{"compound": "Si(110), with one H on each top Si atom, after adsorbing 3.2 HCl per nm²", "system": "removal of one surface atom as SiCl2(g), 1.25 nm² cell", "method": "HSE06//r²SCAN+rVV10", "remark": "not checked against measurements; a rebuilt layer, which a real surface needn't reach; an upper bound", "removal energy at the easiest site found, with any ligands taken from the surface [eV]": 1.34}